DFT results

We ran HSE06-D3(BJ)//r2SCAN+rVV10 on the reaction O-[C4H12NSi]* + MoOF4 → O-MoOF3* + [C4H12NSi]F at a full inhibitor layer of bis(dimethylamino)dimethylsilane (bound by SiMe2(NMe2)2 + H* → SiC4H12N* + C2H7N; 2.1 per nm²) on amorphous SiO₂ surface bearing 4.1 OH groups per nm² (surface cell area 1.45 nm²) (remark: not checked against measurements; one patch of a glass that a learned potential made; the slab has a lower form) and found that its transition-state energy (relative to the separated reactants) is 1.17 eV, its activation barrier (from the adsorbed state) is 2.14 eV, its reaction energy (from the separated reactants to the adsorbed products) is 0.05 eV and its reaction energy (from the separated reactants to the separated products) is 0.11 eV.

When the reaction Hf(NEtMe)4 → C12H31HfN4* + H* (by C-H scission; Hf(NEtMe)4 = tetrakis(ethylmethylamido)hafnium) at a full inhibitor layer of ethanol (bound by EtOH → C2H5O* + ½ H2; 5.7 per nm²), less one molecule per cell, on bare Ru(0001) (1.57 nm² cell) is calculated with r2SCAN+rVV10 (remark: not checked against measurements), the transition-state energy (relative to the separated reactants) is 0.17 eV, the activation barrier (from the adsorbed state) is 0.96 eV, the shift of the transition-state energy by the inhibitor (inhibited less uninhibited surface, each at its best site) is 3.63 eV and the reaction energy (from the separated reactants to the adsorbed products) is -0.70 eV.

When the reaction Hf(NMe2)4 → C8H23HfN4* + H* (by C-H scission; Hf(NMe2)4 = tetrakis(dimethylamido)hafnium) at a full inhibitor layer of butanal (bound by butanal → C4H7O* + ½ H2; 4.0 per nm²) on bare W(110) (1.48 nm² cell) is calculated with r2SCAN+rVV10 (remark: not checked against measurements; an unconfirmed saddle), the transition-state energy (relative to the separated reactants) is 0.70 eV, the activation barrier (from the adsorbed state) is 1.41 eV and the shift of the transition-state energy by the inhibitor (inhibited less uninhibited surface, each at its best site) is 4.31 eV.

When the reaction RuO4 → RuO4* (in which the surface's Si-N bond parts) at a full inhibitor layer of hexafluoroacetylacetone (enol) (bound by Hhfac + NH2* → C5HO2F6* + NH3; 1.7 per nm²) on amorphous Si₃N₄, surface groups: 4.3 NH₂/nm² + 4.3 NH/nm² (surface cell area 1.16 nm²) is calculated with rev-vdW-DF2//r2SCAN+rVV10 (remark: not checked against measurements; a structure isn't fully relaxed; from a constrained structure, not a true saddle; its edge-sharing tetrahedra may be unusually reactive; one patch of a glass that a learned potential made; the slab has a lower form), the transition-state energy (relative to the separated reactants) is 2.67 eV, the activation barrier (from the adsorbed state) is 3.02 eV and the shift of the transition-state energy by the inhibitor (inhibited less uninhibited surface, each at its best site) is 2.34 eV.

When the reaction O-[C3H9Si]* + Hf(NMe2)4 → O-Hf(NMe2)3* + [C3H9Si]NMe2 (Hf(NMe2)4 = tetrakis(dimethylamido)hafnium) at a full inhibitor layer of hexamethyldisilazane (bound by SiMe3(NHSiMe3) + H* → SiC3H9* + SiC3H11N; 2.5 per nm²) on amorphous HfO₂ surface bearing 6.7 OH groups per nm² (surface cell area 1.19 nm²) is calculated with ωB97M-V//r2SCAN+rVV10 (remark: not checked against measurements; an unconfirmed saddle; one patch of a glass that a learned potential made; other bonds change too), the transition-state energy (relative to the separated reactants) is 0.62 eV and the activation barrier (from the adsorbed state) is 1.53 eV.

We ran rev-vdW-DF2//r2SCAN+rVV10 on the reaction HCOOH → O2CH* + H* (by O-H scission) on amorphous Al2O3 with 7.2 OH per nm² (1.11 nm² cell) (remark: r2SCAN+rVV10 missed its lab check on barriers; one patch of a glass that a learned potential made; the slab has a lower form) and found that its transition-state energy (relative to the separated reactants) is -0.97 eV.